Calculated properties

| Compound | Space group | System | Method | Remark | Surface energy [J/m2] |
|---|---|---|---|---|---|
| trigonal Al1 As2 Ga2 Sb1 (11-20) | P3m1 | 10.4 Å slab | PET-MAD-S 1.6 (machine-learned potential) | - | 0.6 |
| EuGe2-type CaSi2 | P-3m1 | (11-20) surface, 5.8 Å film | MACE-MPA-0 (machine-learned potential) | - | 0.8 |
| hexagonal Co1 Rh1 (11-20) | P-6m2 | 8.0 Å slab | r2SCAN+rVV10 | doubtful: it includes the strain energy of another functional's geometry | 2.6 |
| tetragonal C1 N1 Zr2 (110) | P4/mmm | 9.2 Å slab | PET-MAD-S 1.6 (machine-learned potential) | - | 1.6 |
| orthorhombic As1 Ga1 Sc2 Ta2 (110) | F222 | 9.1 Å slab | r2SCAN+D3(BJ) | doubtful: it includes the strain energy of another functional's geometry | 2.2 |
| tetragonal molybdenum disilicide (001) | - | 7.8 Å slab | PBEsol | - | 2.6 |
| hexagonal C2 Nb1 Ta1 (11-20) | P-6m2 | 7.8 Å slab | MACE-MPA-0 (machine-learned potential) | - | 2.7 |
| tetragonal La1 P4 Y3 (100) | I4/mmm | 14.4 Å slab | MACE-MPA-0 (machine-learned potential) | - | 0.7 |